Calculated properties

When HfZn2Sn (P4/mmm) is calculated with r2SCAN meta-GGA, the Hf 5d projected DOS at the Fermi level (states/eV per Hf atom) is 0.65, the Zn 3d projected DOS at the Fermi level (states/eV per Zn atom) is 0.011, the Sn 5s projected DOS at the Fermi level (states/eV per Sn atom) is 0.034 and the Sn 5p projected DOS at the Fermi level (states/eV per Sn atom) is 0.22.
We ran r2SCAN meta-GGA on ScHf2Sn (Cmcm) and found that its real part of the relative permittivity at 633 nm is 1.6 and its optical dielectric constant (imaginary part, 633 nm) is 22.